Computed values

PET-OMat-S+D3(BJ) (machine-learned potential) gives WSe₂ (space group P6₃mc) an energy relative to the 2H phase of 3.17 meV/atom.